L12 Rh3V, (1 1 1) surface plane, 8.7 Å slab by r2SCAN → average DOS within approximately ±0.2 eV of the Fermi level 1.047 states/eV per atom
As2BaIrNi (space group I-4m2, no. 119) by OFR2 → average DOS within approximately ±0.2 eV of the Fermi level 0.913 states/eV per atom
GaHfRu (space group P-62m, no. 189), (10-10) surface plane, 6.1 Å slab by TASK → average DOS within approximately ±0.2 eV of the Fermi level 0.889 states/eV per atom
GaPd2SiSr (space group P4/nmm, no. 129), (1 0 0) surface plane, 8.6 Å slab by LDA (remark: doubtful) → average DOS within approximately ±0.2 eV of the Fermi level 0.629 states/eV per atom
CoGe2Zr3 (space group Pnma, no. 62), (0 0 1) surface plane, 10.4 Å slab by LDA → average DOS within approximately ±0.2 eV of the Fermi level 0.861 states/eV per atom
Al3CuPt4 (space group Fmmm, no. 69), (1 0 0) surface plane, 7.9 Å slab by HSE06 → average DOS within approximately ±0.2 eV of the Fermi level 0.232 states/eV per atom
PPt6Y2 (space group R-3m, no. 166), (10-11) surface plane, 14.0 Å slab by r2SCAN → average DOS within approximately ±0.2 eV of the Fermi level 0.358 states/eV per atom
Cs2F6NaTi (space group Fm-3m, no. 225) by LDA → average DOS within approximately ±0.2 eV of the Fermi level 0.819 states/eV per atom, electron spin polarization in an energy window around EF 100 %, maximum local spin moment 0.880 μ_B
Au3La3Pd2 (space group Cmcm, no. 63), (1 1 0) surface plane, 7.7 Å slab by r2SCAN → average DOS within approximately ±0.2 eV of the Fermi level 0.621 states/eV per atom
C4HfMoZr2 (space group C2/m, no. 12), (0 1 0) surface plane, 8.1 Å slab by HSE12 → average DOS within approximately ±0.2 eV of the Fermi level 0.217 states/eV per atom
Ga3In2NiY3 (space group P-62m, no. 189), (10-10) surface plane, 12.3 Å slab by HISS → average DOS within approximately ±0.2 eV of the Fermi level 0.410 states/eV per atom
Ni2Pt (space group Cmcm, no. 63) by HSE06 → average DOS within approximately ±0.2 eV of the Fermi level 0.313 states/eV per atom, electron spin polarization in an energy window around EF -21.21 %, maximum local spin moment 1.139 μ_B